Computed values

Task: estimate the MACE-MPA-0 (machine-learned potential) result for tetragonal USbS (I4/mmm).
Answer: shear modulus (Hill average) 46.01 GPa, Young's modulus (Hill average) 112.5 GPa, elastic constant C11 131.4 GPa, elastic constant C12 75.20 GPa, elastic constant C13 21.67 GPa and elastic constant C33 119.0 GPa